Calculated properties

Task: estimate the GGA-PBEsol result for a single Zn adatom at a B step (with a triangular microfacet) of Ag(111) (remark: the same calculation in r2SCAN+rVV10 missed its lab check on metal adatoms).
Answer: adsorption energy at the step's foot, from the free atom (negative if bound) -1.687 eV